Simulation summary

We ran RPBE on r2SCAN geometries on Li on Ti's site in amorphous TiSi (mean over sites) (remark: not checked against measurements; a learned potential made the glass) and found that its substitution energy (against bulk Li and bulk Ti) is 1.00 eV. When amorphous Ni3Al (melt-quenched, begun with parallel moments, atoms at rest, two spin channels in parallel) is calculated with PBEsol + Kubo-Greenwood (remark: this method missed its lab check on glasses; spin mixing could raise it; a learned potential made the glass), the residual resistivity is 81.2 μΩ cm. When an O atom (bonded to 2 In, 1 Ga and 1 Zn; 3.80 Å from the defect) at interstitial H (charge +1; as a hydroxyl; nearest metals In at 2.5 Å, In at 2.7 Å, In at 2.8 Å, Zn at 2.9 Å and Zn at 3.1 Å) in amorphous oxide with a metal composition of In:Ga:Zn = 2:1:3 is calculated with r²SCAN (remark: not checked against measurements; a learned potential made the glass; without the cell's charged background, about 0.2 eV higher per unit of positive charge; with the core hole its sign may differ), the initial-state O 1s binding-energy shift (relative to its element's mean in the defect-free film) is -0.04 eV and the initial-state O 1s binding-energy shift (relative to the same atom without the defect) is -0.04 eV. We ran r²SCAN on a N atom occupying an O lattice site in anatase titanium dioxide [I41/amd, no. 141] (spin magnetic moments of 0 and 1 μB in charge states +7 and +6, respectively) (remark: it has rearranged away from the named sites; the same atoms are lower as another defect; one charge is never the lowest (negative U); an unsure charge correction; from an extrapolated curve; such values missed their lab check) and found that its relaxation energy (charge +6, from the geometry of charge +7) is 1.86 eV and its Huang Rhys factor (charge +6, from the geometry of charge +7) is 32. When a C atom (in a molecule with no bond to the surface; bonded to N and 3 C; one of 2 alike) of intact adsorbed SiH2(NHtBu)2 on NH2/NH-terminated β-Si3N4(0001) with 6.0 NH2 nm⁻² and 6.0 NH nm⁻² (surface concentration Γ = 0.67 nm⁻²) is calculated with r2SCAN ΔSCF on r2SCAN+rVV10 geometries (remark: not checked against measurements), the core-level C 1s binding-energy shift (relative to C bonded to N and 3 C in gaseous SiH2(NHtBu)2) is -1.08 eV, the initial-state part of the C 1s shift (relative to C bonded to N and 3 C in gaseous SiH2(NHtBu)2) is -0.33 eV and the final-state (screening) part of the C 1s shift (relative to C bonded to N and 3 C in gaseous SiH2(NHtBu)2) is -0.75 eV. When S on N's site next to interstitial H in BN [F-43m] (charge 0, C3v symmetry, local vibrational mode: the highest of 2, mainly a stretch of B-H) is calculated with PBEsol at r2SCAN's lattice, the harmonic wavenumber is 2786 cm-1. We ran HSE06 on r2SCAN+rVV10 geometries on Mg and Si co-doped wurtzite Al0.75Sc0.25N (2.08% and 2.08% of cation sites, respectively) (σ = 0, Al34Sc12SiMgN48 SQS (one configuration), homogeneous P reversal, wurtzite → h-BN-like → inverted wurtzite) (remark: not checked against measurements) and found that its switching barrier is 119.9 meV per formula unit. We ran B2GP-PLYP-D3(BJ)//ωB97X-D3(BJ) on the gas-phase ion-pair formation e⁻ + Ru(NMe2)3 → Ru(NMe2)2⁻ + NMe2⁺ (rearranged) + e⁻ (remark: not checked against measurements; a ground state's spin is unsure) and found that its thermochemical threshold energy at 0 K is 8.07 eV. When a-SiO2 with one OH per six Si and one extra Ir atom (charge +3, Fermi level at the gap centre, ⟨lowest-energy site⟩ averaged over the simulation cells) is calculated with DD-PBE0 on r2SCAN geometries (remark: not checked against measurements; the glass is a bond-switching model), the solution energy (against a free Ir atom) is 2.40 eV. When SiH2(CH3)2 + BH3 → SiH3CH3 + BH2CH3 (gas-phase ligand exchange) is calculated with CCSD(T)//ωB97X-D3(BJ) (remark: not checked against measurements), the reaction enthalpy at 298 K is -10.4 kJ/mol. When the P–O complex (P_Ge–O_i) in zinc-blende SiGe (an ordered alloy, charge 0, spin 1/2, about Cs symmetry, nucleus: Si with 1 P at 2.32 Å and 3 Ge at 2.37 to 2.41 Å, 2.32 Å from the atom with the most spin, mean of 2 alike) is calculated with r2SCAN on HSE06 geometries (remark: this charge is never the stable one; probably depends on the cell's size; sensitive to the k-mesh; the isotropic part lacks core polarization), the isotropic ²⁹Si hyperfine coupling a is -67.4 MHz and the axial ²⁹Si hyperfine coupling b (A∥ = a + 2b) is -5.88 MHz. We ran harmonic transition-state theory on rev-vdW-DF2 on Ta(NH2)Br5* → Ta(HBr)(NH)Br4* on the N-terminated ε-TaN(10-11) surface (remark: this method missed its lab check on barriers; only an estimate, as no saddle converged) and found that its log10 of the forward rate constant in s⁻¹ (200 °C) is 0.0, its log10 of the forward rate constant in s⁻¹ (300 °C) is 2.4 and its log10 of the forward rate constant in s⁻¹ (400 °C) is 4.1. We ran r2SCAN+rVV10 on a ferroelectric o-phase (Pca21) Hf0.5Zr0.5O2 (111) layer between two grounded Ru (0001) contacts (6 cation planes thick, ordered alloy, hcp Ru strained to fit the film, abrupt single-domain model, polarization counted from cubic fluorite, with Mo in place of all the outermost cations and 1 O added for each outermost cation at its top interface, polarized toward the top interface) (remark: not checked against measurements; rough, as the potential in the film isn't linear; the film became distorted at an interface) and found that its shift of the top interface's electron barrier from the stoichiometric interface's is 0.31 eV. We ran HSE06 on interstitial Pt in Al7BN8 [Cm] (an ordered alloy, with the pure elements as reservoirs) (remark: a lower state may be missing; a hybrid suits this metal reservoir poorly; not checked against measurements) and found that its formation energy with Fermi level at valence band top (charge -2) is 12.28 eV. When the splitting of surface-bound NH into hydrogen and nitrogen adatoms on the (211) face of rhodium already carrying 9.4 NH per square nanometer (simulation cell of 1.07 nm² in the surface plane) is calculated with harmonic transition-state theory on rev-vdW-DF2 (remark: this method missed its lab check on clean surfaces' barriers; the layer rearranges into a higher form than its reference, and a lower one may exist), the log10 of the backward rate constant in s⁻¹ (300 °C, per site at unit coverages) is 8.9. We ran RPBE on r2SCAN geometries on an extra Re atom in amorphous Cu50Zr50 (relaxed from the largest voids, mean over sites) (remark: the same calculation in r2SCAN missed its lab check; a learned potential made the glass; single hops understate the barrier to diffusion) and found that its barrier of the easiest single hop is 0.76 eV.